[r2SCAN+D3(BJ)-ATM] Cs2LiInCl6 (No. 164), uniaxial [1-100] strain of +0.75%: computed smallest direct gap = 4.244 eV
[SCAN+rVV10] ScCuOTe (P4/nmm): hole mass (harmonic mean over directions) = 0.405 m_e
[rev-vdW-DF2] NbTa2W3 (No. 164): density of states within about 0.2 eV of the Fermi level = 0.750 states/eV per atom
[PET-OMAD-S (machine-learned potential)] La2Zn3Al (No. 8) (remark: without LO-TO splitting): highest zone-center phonon frequency = 262 cm-1